compound & symmetry & functional & result \\
\hline
Am2ON & R-3m, #166 & DFT (r2SCAN) & density of electronic states at ε_F 0.62 per eV per atom \\
NpFe2Si2 & I4/mmm, #139 & DFT (r2SCAN) & free-carrier plasma frequency 2.26 eV; RMS Fermi velocity 2.68 ×10⁵ m/s; product of resistivity and mean free path 26.8 ×10⁻¹⁶ Ω m²; lowest free-carrier plasma energy 2.18 eV; highest plasma frequency ω_p in any direction 2.40 eV; ρλ product along the best axis 23.0 ×10⁻¹⁶ Ω m² \\
BaLa2Te4 & Pnma, #62 & r²SCAN+rVV10 & conduction-band effective mass along b 0.46 m_e; electron effective mass along c 0.59 m_e; conduction-band effective mass along a 0.70 m_e \\
Sc3AuC & I4/mcm, #140 & DFT (r2SCAN) & scandium 3d occupation number per atom 1.8; barycentre of the filled part of the Sc 3d band referenced to the Fermi energy -1.93 eV; gold 5d occupation number per atom 9.6; barycentre of the filled part of the Au 5d band referenced to the Fermi energy -4.77 eV; carbon 2p occupation number per atom 3.6; barycentre of the filled part of the C 2p band referenced to the Fermi energy -2.28 eV \\
Sr2Pt3ZnSi4 & P-4m2 & DFT (r2SCAN) & calculated E_g 0.0 eV \\
alluaudite-type NaFe3(PO4)3 & - & r²SCAN+U & convex hull distance ΔE_hull 36 meV/atom; crystallographic density D_x 3.72 g cm⁻³ \\
Y2HfTaN4 & P2/m, #10 & DFT (r2SCAN) & lightness (L*) 88; a* (CIELAB colour) -7; colour coordinate b* 38; C*_ab 38 \\
N2S3O2 & C2/c, #15 & hybrid DFT (HSE06) & calculated E_g^dir 2.30 eV; calculated E_g (with SOC) 2.15 eV \\
Ba3Gd2O7 & I4/mmm, #139 & DFT (r2SCAN) & net magnetic moment μ 1.0 μB/atom \\
La2Zn3Ga5 & Ibam, #72 & DFT (r2SCAN) & mean atoms-in-molecules (AIM) charge on La 1.46 e; mean atoms-in-molecules (AIM) charge on Zn -0.29 e; mean atoms-in-molecules (AIM) charge on Ga -0.41 e \\
FePt6Ag & P4/mmm & DFT (r2SCAN) & shear modulus 72.3 GPa; Young's modulus 197 GPa; Poisson's coefficient ν 0.36; crystallographic density D_x 18.3 g cm⁻³; bulk modulus B 232 GPa; universal anisotropy index (5G_V/G_R + K_V/K_R − 6) 0.37 \\
RbTa(AsO4)2 & C2/m, #12 & DFT (r2SCAN) & heat of formation -2.0 eV atom⁻¹ \\
CsOsOBr4 & C2/m, #12 & r²SCAN+rVV10 shifted to the HSE06 gap & index of refraction for b-polarized light (589 nm) 0.87; index of refraction at 589 nm along a principal axis tilted 5° from a 2.04; n(589 nm) nearly ⊥ ab 2.72 \\
RbK2AgO & P4/mmm, #123 & r²SCAN+rVV10 shifted to the HSE06 gap & ordinary-ray index of refraction at a wavelength of 589 nm 2.31; real part of the refractive index for E ∥ c at 589 nm 2.34 \\
RbAtCl4 & I4/mcm, #140 & r²SCAN+rVV10 & convex hull distance ΔE_hull 0.0 meV/atom; crystallographic density D_x 3.56 g cm⁻³; formation energy per atom including spin-orbit coupling -1.205 eV atom⁻¹ \\
C12H8Br2FeN4 & Pnnm, #58 & r²SCAN+rVV10 & crystallographic density D_x 2.06 g cm⁻³ \\